Calculated properties

| Crystal | Symmetry | Case | Method | Remark | Result |
|---|---|---|---|---|---|
| (110) tetragonal VMo₈ surface | I4/mmm | 13.2 Å film | LDA (VWN) | - | calculated energy band gap 0.00 eV |
| Ti2FeIn | P4/mmm | - | SevenNet-0 (machine-learned potential) | - | formation energy per atom -0.38 eV/atom |
| K4Ag2SbBi | Amm2 | - | HSE | - | calculated widest gap in the density of states around E_F 1.566 eV; calculated highest occupied to lowest unoccupied eigenvalue gap 1.566 eV |
| delta-tungsten mononitride | - | Sr_{W} defect, 1 in 18 | vdW-DF2 | doubtful: it includes the strain energy of another functional's geometry | substitution energy E_sub -2.08 eV |
| tetragonal TaSiTe | P4/nmm | 2D sheet, 3 layers | rVV10 | - | D(E) averaged from about 0.2 eV below to about 0.2 eV above E_F 0.437 states/eV per atom |
| rhombohedral scandium sesquiselenide | R-3m | 2D sheet, 2 layers | rVV10 | - | E_vac − E_VBM 6.35 eV |
| (11-20) rhombohedral ordered Cd₀.₅Zn₀.₅S₀.₇₅Se₀.₂₅ surface | R3m | 10.0 Å film | LDA | doubtful: it includes the strain energy of another functional's geometry | surface formation energy 0.59 J/m^2 |
| tetragonal yttrium tetraboride | P4/mbm | O_{B} defect (site 1 of 3), 1 in 32 | LDA | - | D(E) averaged from about 0.4 eV below to about 0.4 eV above E_F 0.157 states/eV per atom |
| (100) monoclinic Pd₂InSb surface | P2₁/c | 7.9 Å film | r²SCAN | doubtful | D(E) averaged from about 0.2 eV below to about 0.2 eV above E_F 0.436 states/eV per atom |
| orthorhombic PtCuAl₆ | Pmmm | - | r²SCAN | - | unit-cell parameter a 2.759 angstrom; b-axis lattice constant 5.673 angstrom; lattice parameter c 7.646 angstrom |
| Ti₂MnTe₆ | - | Mn_{Te}⁰ defect (next to 2 Mn and 1 Ti) in a sheet, 27-atom cell | HLE17 | - | D(E) averaged from about 0.4 eV below to about 0.4 eV above E_F 0.476 states/eV per atom; spin polarization near the Fermi level 42.37 %; total magnetic moment per cell 16.86 μ_B; largest single-site spin moment (m_max) 3.863 μ_B |
| (100) tetragonal YAu₂Al₂ surface | I4/mmm | 4.1 Å film | TM | doubtful: it includes the strain energy of another functional's geometry | surface formation energy 1.58 J/m^2 |
| monoclinic Ti₈PdSi₂Sb₄ | C2 | Oᵢ⁰ defect, 30-atom cell | r²SCAN | - | D(E) averaged from about 0.4 eV below to about 0.4 eV above E_F 0.720 states/eV per atom |
| V₄Rh₅ | - | slab model of the (100) surface, about 8 Å thick ({110} on the underlying cubic axes), with Ru for the outermost Rh | HSE12 | - | D(E) averaged from about 0.2 eV below to about 0.2 eV above E_F 0.462 states/eV per atom |
| tetragonal Ca₂Cu₄ZnGe₃ | P-4m2 | Cᵢ⁰ defect, 30-atom cell | HSE | - | D(E) averaged from about 0.4 eV below to about 0.4 eV above E_F 0.293 states/eV per atom |
| hexagonal ScZn₂ | P6₃/mmc | V_{Sc}⁰ defect, 36-atom cell, Zn-rich | HSE | doubtful: it includes the strain energy of another functional's geometry | formation enthalpy 0.60 eV |
| Ti₂ZnN MAX phase | - | Co_{Zn} defect, 1 in 8 | PET-OMat-S (machine-learned potential) | - | substitution energy E_sub 0.62 eV |
| TaRh2Zn | I4/mmm | (100) surface, 10.2 Å film | WC | - | D(E) averaged from about 0.2 eV below to about 0.2 eV above E_F 0.727 states/eV per atom |
| triclinic Rb₂Bi₂O₅ | P1 | - | GGA-PBEsol | - | orientationally averaged refractive index in the long-wavelength limit 1.988 |
| (100) tetragonal CaAu₄Cd₂ surface | I4/mmm | 7.1 Å film | HSE | doubtful | vacuum work function 4.25 eV |
| hexagonal Mg₂CuAl | P6₃/mmc | - | GGA-PBEsol | - | lowest ω_opt(Γ) (< 0 if imaginary) 94.25 cm⁻¹ |
| orthorhombic pentaniobium trisilicide | Fmmm | Pd_{Si} defect (9-fold site), 1 in 12 | r²SCAN | - | D(E) averaged from about 0.4 eV below to about 0.4 eV above E_F 0.381 states/eV per atom |
| (001) monoclinic MnAu₆Ag₂ surface | C2/m | 16.4 Å film | GGA-PBEsol | - | vacuum work function 4.36 eV |
| Y4Au3Al | Pmm2 | neutral Y vacancy (next to 4 Al and 3 Au), 32-atom cell, from the pure elements | r²SCAN | - | formation enthalpy 2.55 eV |
| MAX-phase niobium gallium carbide | - | Mg_{Ga} defect, 1 in 8 | GGA-PBEsol | - | D(E) averaged from about 0.4 eV below to about 0.4 eV above E_F 0.395 states/eV per atom |
| monoclinic RuCuO₄ | P2₁/c | - | SevenNet-0 (machine-learned potential) | - | volume per atom 10.5 Å³/atom |
| (11-20) trigonal Co₂Pd₃Ni surface | P3m1 | 3.9 Å film | HSE | doubtful: it includes the strain energy of another functional's geometry | surface formation energy 1.57 J/m^2 |
| (11-20) hexagonal cesium nickel tribromide surface | P6₃/mmc | 7.4 Å film | HSE | - | calculated energy band gap 3.58 eV |
| (110) tetragonal Ti₃WRu₂ surface | P4/mmm | 8.7 Å film | r²SCAN | - | D(E) averaged from about 0.2 eV below to about 0.2 eV above E_F 0.962 states/eV per atom |
| monoclinic Mn₆Al₂GaB₆ | C2/m | - | GGA-PBEsol | - | Al–neighbour distance averaged over the 2 closest atoms 2.271 angstrom; Ga–neighbour distance averaged over the 2 closest atoms 2.304 angstrom |
| rhombohedral Li₃CuCl₄ | R3m | - | HSE | - | volume per atom 20.4 Å³/atom |
| trigonal AuAgCuIn | P3m1 | - | r2SCAN+SOC | doubtful | avg. Fermi velocity v_F 8.740 10⁵ m/s |